Simulation summary

r2SCAN predicts that the (001) surface of SrCu9Si4 (I4/mcm) (remark: on (001), C next to Cu and Sr, O to Cu and Si, at a higher saddle than the lowest, with the bond at 1.80 Å) has a r2SCAN transition-state energy for CO2 dissociation of 0.06 eV.